When Te2O5 (P21) is calculated with HSE, the total magnetic moment per atom is 0.00 μB/atom.